DFT results

| formula | space group | system | theory | density of states within about 0.2 eV of the Fermi level [states/eV per atom] | largest spin moment on one atom [μB] |
|---|---|---|---|---|---|
| Fe6AlGe | P-6m2 | (0001)-layered antiferromagnetic order | optB88-vdW | 1.287 | 1.591 |